First-principles data

formula; space group; case; functional; result
SnGeSi6; #111; ε_[110] = +0.75%, uniaxial; PBE; "total energy per atom referenced to zero strain 0.508 meV/atom; uniaxial stress (+ tensile, − compressive) 0.989 GPa"
CdMn3Te4; #160; under biaxial strain of +1.6% in the (0001) plane; SevenNet-0 (machine-learned potential); "total energy per atom referenced to zero strain 2.608 meV/atom; average in-plane normal stress (+ tensile, − compressive) 0.813 GPa"
SiZrO4; I-4m2; -3.6% biaxial strain in the (001) plane, other dimensions held; SevenNet-l3i5 (machine-learned potential); "total energy per atom referenced to zero strain 44.74 meV/atom; average in-plane normal stress (+ tensile, − compressive) -18.31 GPa"
Bi2Te; #164; under biaxial strain of +1.5% in the (0001) plane; PBE; "total energy per atom referenced to zero strain 1.934 meV/atom; average in-plane normal stress (+ tensile, − compressive) 0.518 GPa"
Pd2Ag7Cu3Sn4; Pm; -3.6% uniaxial strain along [001]; PET-OMat-S (machine-learned potential); "total energy per atom referenced to zero strain 3.803 meV/atom; uniaxial stress (+ tensile, − compressive) -1.811 GPa"
IrPtSi2; P21/m; -2.4% biaxial strain in the (001) plane; PET-OMat-S (machine-learned potential); "total energy per atom referenced to zero strain 19.56 meV/atom; average in-plane normal stress (+ tensile, − compressive) -8.980 GPa"
TiVO4; #119; strained +4.5% in shear between [110] and [001]; PET-OMat-S (machine-learned potential); "total energy per atom referenced to zero strain 3.130 meV/atom; shear stress 1.862 GPa"
Ru2GaP; #4; ε_[001] = -2%, uniaxial; MACE-MPA-0 (machine-learned potential); "total energy per atom referenced to zero strain 2.508 meV/atom; uniaxial stress (+ tensile, − compressive) -2.929 GPa"
Ge7Sn; #156; under biaxial strain of +3% in the (0001) plane; LDA; "total energy per atom referenced to zero strain 18.71 meV/atom; average in-plane normal stress (+ tensile, − compressive) 4.109 GPa"
zinc tantalate (ZnTa2O6); #136; ε_[110] = -2.4%, uniaxial; PET-OMat-S (machine-learned potential); "total energy per atom referenced to zero strain 6.579 meV/atom; uniaxial stress (+ tensile, − compressive) -7.481 GPa"
InGaAl2Sb4; #115; ε_[110] = -2%, uniaxial; PBE; "total energy per atom referenced to zero strain 1.925 meV/atom; uniaxial stress (+ tensile, − compressive) -0.942 GPa"
TiW; Pm-3m; +1% biaxial strain in the (001) plane; PET-OMAD-S (machine-learned potential); "total energy per atom referenced to zero strain 1.106 meV/atom; average in-plane normal stress (+ tensile, − compressive) 1.086 GPa"